Computed values

## Ba$_3$BiO [Pm$\bar{3}$m, #221], +2% biaxial strain parallel to (111)
DFT-PBEsol results
density of states within about 0.2 eV of the Fermi energy: 0.531 states/eV per atom
strain energy: 5.422 meV per atom
⟨σ$_∥$⟩ (tension positive): 1.444 GPa

## Ni$_5$Au$_2$Sb [I4/mmm, #139]
DFT-PBEsol results
density of states within about 0.2 eV of the Fermi energy: 0.716 states/eV per atom
arithmetic mean of the Voigt and Reuss shear moduli: 55.68 GPa
polycrystalline Young's modulus (Hill): 152.6 GPa
elastic modulus C$_{11}$: 270.4 GPa
elastic modulus C$_{12}$: 135.4 GPa
elastic modulus C$_{13}$: 182.4 GPa

## Ru$_4$Al$_5$Ge [Cmmm, #65]
WC results
density of states within about 0.2 eV of the Fermi energy: 0.219 states/eV per atom

## Cr$_2$AlC MAX phase
optB86b-vdW results
density of states within about 0.2 eV of the Fermi energy: 0.826 states/eV per atom